Simulation summary

Within ωB97X-D3(BJ), gaseous Cu(nacnac)(NCMe)⁺ (doublet, rearranged, cation of: (acetonitrile)(N,N'-dimethyl-2,4-pentanediiminato)copper) is found to have a Hirshfeld atomic charge of Cu of 0.38 e and a Hirshfeld spin population on the Cu atom of 0.04.